Computed values

Calculations on tetragonal KCu2Se2 (space group I4/mmm, No. 139) with DFT-r2SCAN yield a shear modulus G of 15.9 GPa, a Young's modulus of 41.8 GPa, a lateral contraction ratio ν of 0.32, a volumetric mass density of 5.02 g/cm^3, a B of 37.5 GPa and a universal anisotropy index A^U of 0.71.

With DFT-r2SCAN, we obtain for monoclinic LaRuIn (space group C2/m, No. 12) a shear modulus G of 30.1 GPa, a Young's modulus of 79.0 GPa, a lateral contraction ratio ν of 0.31, a volumetric mass density of 8.22 g/cm^3, a B of 68.3 GPa and a universal anisotropy index A^U of 1.4.

Calculations on orthorhombic Ca4PNSe (space group Cmcm, No. 63) with DFT-r2SCAN yield a shear modulus G of 43.3 GPa, a Young's modulus of 105 GPa, a lateral contraction ratio ν of 0.21, a volumetric mass density of 2.96 g/cm^3, a B of 60.2 GPa and a universal anisotropy index A^U of 0.20.

Calculations on Y3Pd4 (space group R-3) with DFT-r2SCAN yield a shear modulus G of 26.0 GPa, a Young's modulus of 71.8 GPa, a lateral contraction ratio ν of 0.38, a volumetric mass density of 7.98 g/cm^3, a B of 99.3 GPa and a universal anisotropy index A^U of 0.39.

With DFT-r2SCAN, we obtain for KAuO2 (space group Cmcm) a shear modulus G of 16.8 GPa, a Young's modulus of 43.6 GPa, a lateral contraction ratio ν of 0.30, a volumetric mass density of 5.84 g/cm^3, a B of 19.7 GPa and a universal anisotropy index A^U of 7.7. In experiments on KAuO2 (Pmmm), the density is 7.06 g/cm³ (X-ray powder diffraction).

Calculations on SrPdTe (space group I41md) with r²SCAN+rVV10 yield a shear modulus G of 23.4 GPa, a Young's modulus of 62.6 GPa, a lateral contraction ratio ν of 0.34, a volumetric mass density of 6.65 g/cm^3, a B of 63.0 GPa and a universal anisotropy index A^U of 0.37.

Calculations on cubic Ni4PtIn (space group F-43m, No. 216) with DFT-r2SCAN yield a shear modulus G of 67.1 GPa, a Young's modulus of 181 GPa, a lateral contraction ratio ν of 0.35, a volumetric mass density of 11.9 g/cm^3, a B of 197 GPa and a universal anisotropy index A^U of 0.10.

With DFT-r2SCAN, we obtain for Hf2TaAlB8 (space group P6/mmm) a shear modulus G of 180 GPa, a Young's modulus of 434 GPa, a lateral contraction ratio ν of 0.21, a volumetric mass density of 9.64 g/cm^3, a B of 243 GPa and a universal anisotropy index A^U of 0.67.

Calculations on Sr2Au5Sn2 (space group C2/m) with DFT-r2SCAN yield a shear modulus G of 13.9 GPa, a Young's modulus of 38.6 GPa, a lateral contraction ratio ν of 0.39, a volumetric mass density of 10.2 g/cm^3, a B of 53.8 GPa and a universal anisotropy index A^U of 3.2.

Calculations on leonardsenite (MgAlF5·2H2O) with DFT-r2SCAN yield a shear modulus G of 43.8 GPa, a Young's modulus of 109 GPa, a lateral contraction ratio ν of 0.25, a volumetric mass density of 2.54 g/cm^3, a B of 69.3 GPa and a universal anisotropy index A^U of 0.36.

With DFT-r2SCAN, we obtain for monoclinic Ba2PtIn2 (space group C2/m, No. 12) a shear modulus G of 12.7 GPa, a Young's modulus of 33.7 GPa, a lateral contraction ratio ν of 0.33, a volumetric mass density of 7.06 g/cm^3, a B of 31.6 GPa and a universal anisotropy index A^U of 1.5.

With DFT-r2SCAN, we obtain for cubic Mg7Ti (space group Fm-3m, No. 225) a shear modulus G of 22.3 GPa, a Young's modulus of 57.3 GPa, a lateral contraction ratio ν of 0.28, a volumetric mass density of 2.08 g/cm^3, a B of 44.4 GPa and a universal anisotropy index A^U of 4.3.